Simulation summary

amorphous Ga-Zn oxide (Ga:Zn = 1:2), O atom (of a hydroxyl; neighbours Zn at 1.88 Å (which has 4 O), Zn at 1.90 Å (3 O); H at 0.973 Å; 0.97 Å from the defect) at interstitial H (charge -1; as a hydroxyl; nearest metals Zn at 2.4 Å, Zn at 2.4 Å, Ga at 2.5 Å, Zn at 2.9 Å and Zn at 3.1 Å) / LAK on r2SCAN geometries (remark: such values missed their lab check; a learned potential made the glass; metals trap two of the electrons, and in HSE06 such forms are almost never as stable as charge +1; includes a lasting rearrangement of the glass) / oxygen-17 quadrupolar coupling C_Q: -6.64 MHz / ηQ: 0.67
h-boron nitride, nitrogen-on-boron antisite defect, at the measured lattice, charge -1, spin 1/2, about Cs symmetry, nucleus: B with 3 N at 1.42 to 1.45 Å, 5.25 Å from the atom with the most spin, mean of 2 alike / DD-PBE0 on HSE06 geometries (remark: a lower, rearranged state exists) / a_iso(¹¹B): 0.83 MHz / ¹¹B anisotropic hyperfine constant b (A∥ = a + 2b): 0.24 MHz / nuclear quadrupole coupling constant of ¹¹B: 3.72 MHz / Voronoi atomic spin population ρ: 0.002 electrons
near-interface V_O–N defect in the m-HfO2(001)/a-SiO2 stack, interface 1, 5.9 Å deep in the monoclinic HfO2 / HSE06 hybrid DFT (remark: one site in one model; a nearby site is lower; a lower state of another sort isn't counted; this method missed its lab check) / thermodynamic transition level ε(+5/+4) referenced to the valence band maximum of monoclinic HfO2: 0.48 eV
bare Cu(111), C atom (bonded to 2 H, N and C; one of 4 alike) of intact adsorbed Hf(NEtMe)4, coverage 0.67 per nm² / r2SCAN ΔSCF on r2SCAN+rVV10 geometries (remark: its lab check passed, but had no case like this) / binding energy of the C 1s photoemission line (zero at the Fermi level, calibrated using one measured line): 285.58 eV